Simulation summary

Task: estimate the PBEsol result for wurtzite LiF (P6$_3$mc, #186).
Answer: lattice constant a 3.098 Å, lattice constant c 4.802 Å, density 2.159 g/cm³, mean distance to the nearest neighbour 1.864 Å, shortest distance from Li to its first shell of neighbours 1.864 Å and longest distance from Li to its first shell of neighbours 1.875 Å
In the lab, LiF (phase not stated) shows a density of 2.64 g/cm³ (single crystal, 4 K).

Task: estimate the PBE result for B4P3N (P-43m).
Answer: lattice constant a 4.339 Å, density 3.053 g/cm³ and mean distance to the nearest neighbour 1.796 Å

Q: What does PBE+U give for tetragonal Eu$_2$Ag$_2$Pb (P4$_2$/mnm, #136)?
A: The lattice constant a is 8.352 Å and the lattice constant c is 8.376 Å.

Task: estimate the PBE result for monoclinic Cs$_2$Ni$_2$Cl$_3$I$_3$ (Cm, #8) (-1% uniaxial strain along [001]).
Answer: lattice constant a 13.70 Å, lattice constant b 8.040 Å, lattice constant c 6.349 Å, density 4.144 g/cm³, mean distance to the nearest neighbour 2.775 Å and shortest distance from I to its first shell of neighbours 2.750 Å